Calculated properties

According to DFT (PBEsol), the (110) surface of rock-salt ZrC (Fm-3m) (8.3 Å film) has a mean density of states in a window of roughly ±0.2 eV centred on E_F of 0.472 states/eV per atom.
According to HSE06@PBE, a sheet of 3R-MoSe2 (R3m) (3 layers) has a computed direct gap E_g,dir of 2.026 eV. In the lab, bulk MoSe2 (P63/mmc) shows a smallest direct gap of 1.42 eV (bulk).
According to DFT (PBE), a neutral missing platinum atom (site 1 of 4) in ordered PtGe0.25Si0.75 (Pm, no. 6) (32-atom cell, from the pure elements) (remark: doubtful: it includes the strain energy of another functional's geometry) has a ΔE_f of 1.46 eV.
At the PET-MAD-S 1.6 (machine-learned potential) level, Cu1 Hg3 S4 (Pmm2, no. 25) shows an incompressibility of 59 GPa.